1. amorphous In-Ga oxide (In:Ga = 2:1), O atom (bonded to 3 In and 1 Ga at 1.89 to 2.44 Å), defect-free, quenched sample 6: LAK on r2SCAN geometries (remark: such values missed their lab check; a learned potential made the glass) C_Q(¹⁷O) -2.64 MHz
2. amorphous InGaZnO4 (cooled at 3 K/ps), O atom (bonded to 1 In, 1 Ga and 2 Zn; 3.03 Å from the defect) at an O vacancy with one H 2.2 Å away (charge -1; as H on metal; the missing O was bonded to 2 Ga and 1 Zn; the metals nearest to the vacant site are Ga at 1.6 Å, Ga at 1.6 Å, Zn at 2.1 Å, Ga at 3.2 Å and Zn at 3.4 Å): HSE06 on r2SCAN geometries (remark: such values missed their lab check; a learned potential made the glass; metals trap two of the electrons, and in HSE06 such forms are almost never as stable as charge +1) C_Q(¹⁷O) 2.32 MHz